DFT results

COOH adsorbed on Rh(211) precovered with 1.7 (MeCp) per nm², 1.78 nm² cell; rev-vdW-DF2 (remark: this method missed its lab check on clean surfaces; the layer has a lower arrangement that the search missed; the clean surface's cell may differ in width); change in adsorbate binding energy from the clean surface (positive = weakened, negative = strengthened) -0.15 eV
interstitial F near the interface of amorphous Al2O3 on amorphous InGaZn4O7, 0.3 Å into the amorphous Al2O3 from interface 1, bonded to 2 Al at charge +3, bonded to 1 Al + 1 Zn at charge -1; r²SCAN (remark: one site in one model; a metastable level in HSE06; the glass itself may hold the carrier; the same calculation in HSE06 missed its lab check); Fermi level above the amorphous InGaZn4O7 VBM at which charge states 0 and -1 have equal formation energy 0.15 eV
V_Ga near the interface of Si3N4 on polar Al0.25Ga0.75N surfaces, depth 5.8 Å into Al0.25Ga0.75N from interface 1 (metal-face Al0.25Ga0.75N(0001)/Si3N4 interface), bonded to 4 N; HSE (remark: one site in one model; a metastable level; the defect moves or rebonds away from this site; a broken-symmetry spin state; this method missed its lab check; includes rebonding); optical (vertical) defect level for charge +2 → +1, referenced to the valence band edge of Al0.25Ga0.75N 3.00 eV; reorganisation energy released in charge state +1 after vertical charge transition from +2 1.52 eV; mass-weighted displacement ΔQ between charge states +2 and +1 11.0 amu^½ Å
ZnInGaO4 [R3m, No. 160], Co on the In site (Co_In), ordered model, q = +1, 1 unpaired electron(s), no phonon–free-carrier scattering, 1×10²⁰ cm⁻³ defects, direction-averaged; r2SCAN + T-matrix and Boltzmann transport (remark: this method missed its lab check on dopants that give free carriers; the defect's scattering is probably a little low; leaves out scattering by the defect's spin or reorientation; the change in the bonds probably reaches beyond the atoms calculated; the real, disordered material conducts heat much less well); lattice thermal conductivity κ_L at 300 K for a boundary mean free path of 20 nm 5.19 W/m·K; lattice thermal conductivity κ_L at 300 K for a boundary mean free path of 100 nm 9.02 W/m·K; lattice thermal conductivity κ_L at 300 K for a boundary mean free path of 1000 nm 15.1 W/m·K
amorphous In-Ga-Zn oxide (In:Ga:Zn = 1:3:2), O atom (neighbours Ga at 1.86 Å (which has 4 O), Zn at 2.03 Å (4 O), Zn at 2.11 Å (4 O), In at 2.27 Å (6 O)), defect-free, quenched sample 8, 1 eV broadening, energy scale calibrated to ZnO's measured peak; r2SCAN with half a core hole (remark: not checked against measurements; a learned potential made the glass); O K-edge peak absorption cross section (single peak) 1.48 Mb
(101) face of α-cristobalite (SiO2) bearing 4.9 single silanols (≡Si–OH) per square nanometre, reaction O-GaEt2* + H → O-GaEt(CH2CH2)* + H2 (hydrogen abstraction by a radical; following O-H* + GaEt3 → O-GaEt2* + C2H6; the grafted Ga is bonded to one O and one OH of the surface), 1.63 nm² supercell; rev-vdW-DF2//r2SCAN+rVV10 (remark: not checked against measurements); energy of the separated products relative to the separated reactants -0.43 eV; ΔE_rxn from separated reactants to products still adsorbed on the surface -0.45 eV; desorption energy E_des of the gaseous product 0.03 eV
amorphous multicomponent oxide with In, Ga and Zn cations in a mole ratio of 1:3:6, O atom (neighbours Ga at 1.89 Å (which has 4 O), Zn at 2.00 Å (4 O), In at 2.15 Å (5 O), Zn at 2.16 Å (3 O); 2.4 Å from the defect) at an O vacancy (charge 0; the missing O was bonded to 1 Ga and 3 Zn; nearest metals Zn at 1.5 Å, Ga at 2.2 Å, Zn at 2.4 Å, Zn at 2.6 Å and Ga at 3.1 Å); r2SCAN with a full core hole (remark: such values missed their lab check; a learned potential made the glass; it may ionize in a larger cell); shift in the O K-edge absorption threshold with respect to the same atom without the defect -0.66 eV; O K-edge absorption centroid shift relative to the same atom without the defect -0.38 eV
Ge-I, Cu substitutional (Cu_Ge), at the measured lattice, charge -2, spin 1/2, about Cs symmetry, nucleus: Cu with 4 Ge at 2.30 to 2.35 Å, part of the defect, 2.35 Å from the atom with the most spin; PBEsol on HSE06 geometries (remark: not checked against measurements; probably depends on the cell's size; sensitive to the k-mesh); e²Qq/h for ⁶³Cu -22.7 MHz
wurtzite ZnO, Ir on the Zn site (Ir_Zn), charge +2, spin 1/2, about Cs symmetry, nucleus: O with 3 Zn at 2.01 to 2.03 Å and 1 Ir at 2.07 Å, 2.07 Å from the atom with the most spin; DD-PBE0 on HSE06 geometries (remark: sensitive to the k-mesh; rough, as it's sensitive to the k-mesh); Fermi contact hyperfine coupling a_iso of ¹⁷O -1.20 MHz; anisotropic ¹⁷O hyperfine coupling constant b (A∥ = a + 2b) -1.89 MHz
free-standing rock-salt (Fm-3m) MgO(100) slab with 7 cation layers, dopants in the second cation layer: 1 Be for Mg in a bare 3×3 cell of 79 Å²; PBEsol on r2SCAN+rVV10 geometries (remark: not checked against measurements); solution energy (taking up wurtzite BeO and giving off rock-salt MgO) 1.597 eV per Be; Δ(E_vac,near − E_vac,far) on doping (faces near to and far from the dopants) -0.29 eV
single N atom inserted into amorphous Ta50N32O18, single supercell, most stable site, Ta neighbour distances 2.12, 2.16, 2.17, 2.23, 2.35 Å; r²SCAN (remark: a most stable site has a host atom moved to another place, and a lower one may have been missed; a learned potential made the glass); q_Bader(N) -1.70 e; approximate volume change per added N atom 5.6 Å3; maximum host-atom displacement (N atom) 1.89 angstrom
amorphous In-Ga-Zn oxide (In:Ga:Zn = 3:2:1), In atom (bonded to 6 O; 3.82 Å from the defect) at an O vacancy (charge +2; the missing O was bonded to 3 In and 1 Zn; nearest metals In at 2.3 Å, In at 2.3 Å, Zn at 2.5 Å, In at 2.5 Å and Ga at 3.4 Å); HSE06 on r2SCAN geometries (remark: such values missed their lab check, which had only other elements; a learned potential made the glass; includes a lasting rearrangement of the glass); nuclear quadrupole interaction constant C_Q(¹¹⁵In) -111 MHz
reaction Al(CH3)2Cl* → Al(CH3)2* + Cl* on Al-terminated θ-CuAl2(001) precovered with 2.2 hfac per nm², 1.83 nm² cell, hfac: hexafluoroacetylacetonate; rev-vdW-DF2 (remark: this method missed its lab check on clean surfaces' barriers; the layer has a lower arrangement that the search missed; the surface itself rearranges; counts from the reactant's rearranged layer; the top may be too high, as its layer is in a higher form than the reactant's; the search may have missed a lower arrangement of the layer; any barrier to entering the layer is left out); transition-state energy relative to the gas-phase reactant -0.36 eV
beta-Si3N4, vacancy–Al defect pair (Vac_N–Al_Si), 3-coordinate N site, mean N–Si bond length 1.73 Å, spin-only moments 0 μB (charge 0) and 1 μB (charge -1); HISS (remark: such barriers missed their lab check, and real ones can be far lower); Marcus electron-capture barrier, q = 0 0.34 eV; non-radiative hole-capture barrier by Marcus theory, starting from charge state -1 1.76 eV
W(110), with half a layer of O in threefold hollows (2×1), In atom (in C2H6In; bonded to 2 C, and to 3 W of the surface) of the adsorbed product of the step InMe3 → InMe2* + Me*, coverage 0.88 per nm²; RPBE ΔSCF on r2SCAN+rVV10 geometries (remark: not checked against measurements; the product may have lower forms); work-function-corrected In 3d5/2 core-level shift relative to In bonded to 3 C in gaseous InMe3 (adsorbate-free surface Φ added) -1.48 eV
Cl-modified Mo(100) (5.1 Cl nm⁻² added to the bare surface), recoil ejection of MoCl from the surface, MoCl incl. shared ligands, outward surface-normal recoil of 8.187 eV (one trajectory), 9 Mo-Mo and 1 Cl-Mo surface bonds, Mo 2.12 Å below the top atom, 0.79 nm² cell, 0 K; r2SCAN molecular dynamics; MoCl kinetic energy perpendicular to the surface at 176.04 fs 0.81 eV; MoCl kinetic energy perpendicular to the surface at 229.62 fs 0.48 eV